DFT results

[HSE06] scandium orthoaluminate [#62]: computed band gap = 6.66 eV
[r2SCAN] Ni3O10Sr4 [#64]: computed band gap = 0.85 eV
[HSE06] barium carbodiimide [#166]: computed band gap = 4.05 eV
[HSEsol] AlAs12Ga3In8 [#82]: computed band gap = 0.80 eV
[r2SCAN] ε-InNi: computed band gap = 0.00 eV
[r2SCAN] Be2GeSi7O18 [P1]: computed band gap = 5.83 eV
[HSEsol] In18S36Sb5Tl [#6]: computed band gap = 1.93 eV
[HSE06] CuNb3O8 [#14]: computed band gap = 1.78 eV [experiment: band gap = 1.3 eV (300 K)]